Simulation summary

Crystal  Symmetry  Case  Functional  Remark  Result
m-HfO2  -  P_O, charge +2, spin 1/2, on the O site with 3 Hf at a mean 2.08 Å, about C1 symmetry, nucleus: O with 3 Hf at 2.07 to 2.17 Å and 1 P at 2.36 Å, 2.36 Å from the atom with the most spin  r²SCAN on HSE06 geometries  this charge is never the stable one  quadrupole coupling eQVzz/h of ¹⁷O 1.61 MHz; net spin on the atom (in its Voronoi cell) 0.056 electrons
alpha-quartz SiO2  P3_221  V_O–V_Si complex, charge +1, spin 1/2, about C1 symmetry, nucleus: O with 2 Si at 1.71 to 1.72 Å, part of the defect, 2.93 Å from the atom with the most spin  r²SCAN on HSE06 geometries  this charge is never the stable one  quadrupole coupling eQVzz/h of ¹⁷O -7.75 MHz; net spin on the atom (in its Voronoi cell) 0.010 electrons
InGaZnO4  P2/m  Hg on Ga's site, Ga and Zn ordered in rows, charge 0, spin 1/2, about Cs symmetry, nucleus: O with 1 Ga at 1.85 Å, 2 Zn at 1.95 to 2.18 Å and 1 Hg at 2.21 Å, 2.88 Å from the atom with the most spin, mean of 2 alike  r²SCAN on HSE06 geometries  -  quadrupole coupling eQVzz/h of ¹⁷O 3.83 MHz; net spin on the atom (in its Voronoi cell) 0.101 electrons
alpha-Al2O3  R-3c  As_Al, charge +1, spin 1/2, about C3 symmetry, nucleus: O with 3 Al at 1.89 to 2.02 Å and 1 As at 2.00 Å, 2.0 Å from the atom with the most spin, mean of 3 alike  DD-PBE0 on HSE06 geometries  this charge is never the stable one; the sign means little, as η is near 1  quadrupole coupling eQVzz/h of ¹⁷O 3.20 MHz
bixbyite In2O3  Ia-3  F on O's site next to interstitial F, charge +1, spin 1/2, about C1 symmetry, nucleus: O with 4 In at 2.21 to 2.26 Å and 1 O at 2.46 Å, 2.46 Å from the atom with the most spin  r²SCAN on HSE06 geometries  -  quadrupole coupling eQVzz/h of ¹⁷O -6.05 MHz; net spin on the atom (in its Voronoi cell) 0.330 electrons
monoclinic HfZrO4  Pc  C_O–V_O complex, polar orthorhombic phase, Hf and Zr in alternate (001) planes, charge +3, spin 1/2, on the O site with 1 Hf and 2 Zr at a mean 2.11 Å and the O site with 2 Hf and 1 Zr at a mean 2.11 Å, about C1 symmetry, nucleus: O with 2 Hf at 2.11 to 2.26 Å and 2 Zr at 2.15 to 2.29 Å, 2.64 Å from the atom with the most spin  r²SCAN on HSE06 geometries  -  quadrupole coupling eQVzz/h of ¹⁷O -1.23 MHz; net spin on the atom (in its Voronoi cell) 0.023 electrons